DFT results

monoclinic hafnium dioxide, defect pair of a sulfur-on-oxygen substitution and a lanthanum-on-hafnium substitution, charge 0, spin 1/2, on the O site with 3 Hf at a mean 2.08 Å, about C1 symmetry, nucleus: O with 3 Hf at 2.06 to 2.24 Å and 1 S at 2.32 Å, 2.32 Å from the atom with the most spin by r2SCAN on HSE06 geometries (remark: this charge is never the stable one; in a test radical the isotropic part was over 25% off the all-electron value) → isotropic part of the ¹⁷O hyperfine tensor -70.0 MHz, anisotropic ¹⁷O hyperfine coupling constant b (A∥ = a + 2b) -48.2 MHz
sapphire (aluminium oxide), defect pair of a germanium-on-aluminum substitution and a calcium-on-aluminum substitution, charge +2, spin 1, about C1 symmetry, nucleus: O with 4 Al at 1.87 to 2.19 Å and 1 O at 2.14 Å, with the most spin by PBEsol on HSE06 geometries → isotropic part of the ¹⁷O hyperfine tensor -16.5 MHz, anisotropic ¹⁷O hyperfine coupling constant b (A∥ = a + 2b) -33.5 MHz, electric quadrupole interaction constant eQV_zz/h of O-17 -6.50 MHz, spin density integrated over the atom's Voronoi cell 0.417 electrons
tetragonal SrTiO3 [I4/mcm], Tc on Ti's site, charge +1, spin 1, about C1 symmetry, nucleus: O with 1 Tc at 1.89 Å, 1 Ti at 2.09 Å and 2 Sr at 2.70 to 2.72 Å, 1.89 Å from the atom with the most spin, mean of 2 alike by PBEsol on HSE06 geometries (remark: some of the distortion may be the host's own) → isotropic part of the ¹⁷O hyperfine tensor 0.07 MHz, anisotropic ¹⁷O hyperfine coupling constant b (A∥ = a + 2b) -7.12 MHz, electric quadrupole interaction constant eQV_zz/h of O-17 1.97 MHz, spin density integrated over the atom's Voronoi cell 0.082 electrons
magnesia, vanadium-on-magnesium substitution, charge +1, spin 1, about D4h symmetry, nucleus: O with 1 V at 2.08 Å and 5 Mg at 2.11 to 2.14 Å, 2.08 Å from the atom with the most spin, mean of 2 alike by PBEsol on HSE06 geometries → isotropic part of the ¹⁷O hyperfine tensor 1.74 MHz, anisotropic ¹⁷O hyperfine coupling constant b (A∥ = a + 2b) 2.03 MHz, electric quadrupole interaction constant eQV_zz/h of O-17 -1.55 MHz, spin density integrated over the atom's Voronoi cell 0.049 electrons
hafnium zirconate [Pc, No. 7], defect pair of a scandium-on-hafnium substitution and an aluminum-on-hafnium substitution, polar orthorhombic phase, Hf and Zr in alternate (001) planes, charge -1, spin 1/2, about C1 symmetry, nucleus: O with 1 Sc at 2.04 Å, 1 Zr at 2.11 Å and 1 Hf at 2.16 Å, 2.81 Å from the atom with the most spin by PBEsol on HSE06 geometries (remark: this charge is never the stable one) → isotropic part of the ¹⁷O hyperfine tensor -6.04 MHz, anisotropic ¹⁷O hyperfine coupling constant b (A∥ = a + 2b) -9.20 MHz, electric quadrupole interaction constant eQV_zz/h of O-17 1.30 MHz, spin density integrated over the atom's Voronoi cell 0.058 electrons
monoclinic zirconium oxide, defect pair of a vacancy on the oxygen sublattice and a silicon-on-zirconium substitution, charge +1, spin 1/2, on the O site with 3 Zr at a mean 2.09 Å, about C1 symmetry, nucleus: O with 1 Si at 1.70 Å and 3 Zr at 2.22 to 2.64 Å, 3.85 Å from the atom with the most spin by PBEsol on HSE06 geometries (remark: this charge is never the stable one) → isotropic part of the ¹⁷O hyperfine tensor -9.95 MHz, anisotropic ¹⁷O hyperfine coupling constant b (A∥ = a + 2b) -3.01 MHz, electric quadrupole interaction constant eQV_zz/h of O-17 -3.45 MHz, spin density integrated over the atom's Voronoi cell 0.057 electrons
zinc(II) oxide, defect pair of a nitrogen-on-oxygen substitution and a silver-on-zinc substitution, charge +1, spin 1/2, about Cs symmetry, nucleus: O with 1 N at 1.27 Å and 2 Zn at 2.10 Å, 1.27 Å from the atom with the most spin by PBEsol on HSE06 geometries (remark: this charge is never the stable one; the ground state is unsure) → isotropic part of the ¹⁷O hyperfine tensor -11.6 MHz, anisotropic ¹⁷O hyperfine coupling constant b (A∥ = a + 2b) 24.3 MHz, electric quadrupole interaction constant eQV_zz/h of O-17 -7.72 MHz, spin density integrated over the atom's Voronoi cell 0.265 electrons
cubic yttrium(III) oxide [Ia-3, No. 206], antimony-on-yttrium substitution, charge +1, spin 1/2, on the Y site with 6 O at a mean 2.28 Å, about C3 symmetry, nucleus: O with 1 Sb at 2.22 Å and 3 Y at 2.29 to 2.35 Å, 2.22 Å from the atom with the most spin, mean of 3 alike by r2SCAN on HSE06 geometries (remark: this charge is never the stable one; in a test radical the isotropic part was over 25% off the all-electron value) → isotropic part of the ¹⁷O hyperfine tensor -81.7 MHz, anisotropic ¹⁷O hyperfine coupling constant b (A∥ = a + 2b) -17.0 MHz
α-quartz silicon dioxide [P3221, No. 154], defect pair of a tin-on-silicon substitution and a phosphorus-on-silicon substitution, charge 0, spin 1/2, about C1 symmetry, nucleus: O with 1 Si at 1.60 Å and 1 Sn at 2.02 Å, 2.02 Å from the atom with the most spin by r2SCAN on HSE06 geometries (remark: in a test radical the isotropic part was over 25% off the all-electron value) → isotropic part of the ¹⁷O hyperfine tensor -96.8 MHz, anisotropic ¹⁷O hyperfine coupling constant b (A∥ = a + 2b) -31.5 MHz
bixbyite indium sesquioxide [Ia-3, No. 206], defect pair of a nitrogen-on-oxygen substitution and a gallium-on-indium substitution, charge +3, spin 1, on the In site with 6 O at a mean 2.19 Å, about C1 symmetry, nucleus: O with 1 Ga at 1.97 Å and 3 In at 2.19 to 2.24 Å, 2.99 Å from the atom with the most spin by HSE06 (remark: the ground state is unsure) → isotropic part of the ¹⁷O hyperfine tensor -3.85 MHz, anisotropic ¹⁷O hyperfine coupling constant b (A∥ = a + 2b) -2.32 MHz, electric quadrupole interaction constant eQV_zz/h of O-17 -2.29 MHz, quadrupolar asymmetry parameter ηQ 0.74, spin density integrated over the atom's Voronoi cell 0.026 electrons, site-projected net spin of s character (PAW sphere) 0.001 electrons
beta-gallia, defect pair of an iron-on-gallium substitution and an aluminum-on-gallium substitution, charge +1, spin 2, on the Ga site with 6 O at a mean 2.00 Å and the Ga site with 6 O at a mean 2.00 Å, about C1 symmetry, nucleus: O with 1 Fe at 1.89 Å and 3 Ga at 1.91 to 2.18 Å, 1.89 Å from the atom with the most spin by DD-PBE0 on HSE06 geometries (remark: the ground state is unsure) → isotropic part of the ¹⁷O hyperfine tensor -3.84 MHz, anisotropic ¹⁷O hyperfine coupling constant b (A∥ = a + 2b) 3.75 MHz, electric quadrupole interaction constant eQV_zz/h of O-17 -4.47 MHz, spin density integrated over the atom's Voronoi cell -0.053 electrons
anatase (titania), vanadium-on-titanium substitution, charge +2, spin 1/2, about C1 symmetry, nucleus: O with 1 V at 1.79 Å and 2 Ti at 2.08 to 2.10 Å, 2.62 Å from the atom with the most spin by PBEsol on HSE06 geometries (remark: a lower, rearranged state exists) → isotropic part of the ¹⁷O hyperfine tensor -6.74 MHz, anisotropic ¹⁷O hyperfine coupling constant b (A∥ = a + 2b) -11.5 MHz, electric quadrupole interaction constant eQV_zz/h of O-17 -1.66 MHz, spin density integrated over the atom's Voronoi cell 0.074 electrons
HfSiO4 [I41/amd], F on O's site next to P on Si's site, charge -1, spin 1/2, about C1 symmetry, nucleus: O with 1 P at 1.78 Å and 2 Hf at 2.04 to 2.08 Å, 1.78 Å from the atom with the most spin by HSE06 (remark: this charge is never the stable one) → isotropic part of the ¹⁷O hyperfine tensor -123 MHz, anisotropic ¹⁷O hyperfine coupling constant b (A∥ = a + 2b) -19.8 MHz, spin density integrated over the atom's Voronoi cell 0.131 electrons, site-projected net spin of s character (PAW sphere) 0.014 electrons, l = 1 component of the spin population in the atom's PAW sphere 0.091 electrons
rutile germanium oxide [P42/mnm, No. 136], platinum-on-germanium substitution, charge +1, spin 1/2, about D2h symmetry, nucleus: O with 3 Ge at 1.88 to 1.90 Å, 3.92 Å from the atom with the most spin, mean of 8 alike by HSE06 → isotropic part of the ¹⁷O hyperfine tensor -0.53 MHz, anisotropic ¹⁷O hyperfine coupling constant b (A∥ = a + 2b) -1.27 MHz, electric quadrupole interaction constant eQV_zz/h of O-17 7.96 MHz, quadrupolar asymmetry parameter ηQ 0.13, spin density integrated over the atom's Voronoi cell 0.006 electrons, l = 1 component of the spin population in the atom's PAW sphere 0.005 electrons
rutile stannic oxide [P42/mnm, No. 136], osmium-on-tin substitution, charge +1, spin 3/2, about D2h symmetry, nucleus: O with 3 Sn at 2.05 to 2.08 Å, 3.79 Å from the atom with the most spin, mean of 4 alike by HSE06 → isotropic part of the ¹⁷O hyperfine tensor -2.96 MHz, anisotropic ¹⁷O hyperfine coupling constant b (A∥ = a + 2b) -0.51 MHz, electric quadrupole interaction constant eQV_zz/h of O-17 6.73 MHz, quadrupolar asymmetry parameter ηQ 0.20, spin density integrated over the atom's Voronoi cell 0.012 electrons, site-projected net spin of s character (PAW sphere) 0.001 electrons